Calculated properties

Compound & Symmetry & Case & Method & Result \\
\hline
PdCo3 & Pm-3m & cell parameters taken from PdCu3 & WC & magnetic moment 1.41 μB per atom \\
α-LiBi & - & - & PBE+D3 & lowest optical phonon at the zone centre (negative if imaginary) 189.4 cm⁻¹ \\